Simulation summary

Compound  System  Functional  Remark  Core-level O 1s binding-energy shift (relative to the mean line inside the amorphous HfO2 without the defect) [eV]
all-amorphous HfO₂-on-InGaZnO₄ stack  O atom (bonded to 1 H at 0.97 Å and 2 Hf at 2.09 to 2.22 Å; bonded to the added H; 6.0 Å into the amorphous HfO2 from the interface) at an O vacancy with added 2 H (charge +4; 5.3 Å into the amorphous HfO2 from the interface) in a stack  HSE06 ΔSCF  atoms' shifts narrowly missed their lab check; one small model of the interface; includes a wider rearrangement of the stack; the passivant doesn't stay bonded at the defect  2.26